Q: What does HSE06 on r2SCAN+rVV10 geometries give for a periodic (111) heterostructure of alternating BaTiO<sub>3</sub> and BaSnO<sub>3</sub> perovskite layers (3 and 1 cation planes in turn, stress-free) (remark: not checked against measurements)?
A: The energy relative to 0.75 perovskite BaTiO3 + 0.25 perovskite BaSnO3 is 23.4 meV per formula unit.